First-principles data

According to PBEsol on HSE06 geometries, the (C_O + F_O) complex in monoclinic HfO2 (charge 0, spin 1/2, on the O site with 4 Hf at a mean 2.20 Å and the O site with 3 Hf at a mean 2.08 Å, about C1 symmetry, nucleus: O with 4 Hf at 2.15 to 2.29 Å, 2.57 Å from the atom with the most spin) (remark: this charge is never the stable one) has an isotropic ¹⁷O hyperfine coupling a of -22.7 MHz, an axial ¹⁷O hyperfine coupling b (A∥ = a + 2b) of -11.5 MHz, a quadrupole coupling eQVzz/h of ¹⁷O of -1.20 MHz and a net spin on the atom (in its Voronoi cell) of 0.077 electrons.

According to HSE06, Zn on Si's site in alpha-quartz SiO2 in P3221 (charge -1, spin 1/2, about C2 symmetry, nucleus: O with 1 Si at 1.59 Å and 1 Zn at 1.86 Å, with the most spin, mean of 4 alike) has an isotropic ¹⁷O hyperfine coupling a of -14.0 MHz, an axial ¹⁷O hyperfine coupling b (A∥ = a + 2b) of -32.0 MHz, a net spin on the atom (in its Voronoi cell) of 0.197 electrons, a net s spin on the atom (in its PAW sphere) of 0.003 electrons and a net p spin on the atom (in its PAW sphere) of 0.167 electrons.

According to r2SCAN on HSE06 geometries, the (Vac_Al + Vac_O) complex in theta-Al2O3 (charge +2, spin 3/2, on the Al site with 4 O at a mean 1.77 Å and the O site with 3 Al at a mean 1.83 Å, about Cs symmetry, nucleus: O with 3 Al at 1.80 to 1.94 Å, 2.98 Å from the atom with the most spin, mean of 2 alike) (remark: the ground state is unsure; in a test radical the isotropic part was over 25% off the all-electron value) has an isotropic ¹⁷O hyperfine coupling a of -21.2 MHz and an axial ¹⁷O hyperfine coupling b (A∥ = a + 2b) of -25.1 MHz.